1. Ba2NbSnO6 (space group P4/mmm): DFT-HSE06 bulk modulus 137 GPa
2. AgCu4Hf (space group F-43m, no. 216): DFT-r2SCAN density of states within about 0.2 eV of the Fermi level 0.504 states/eV per atom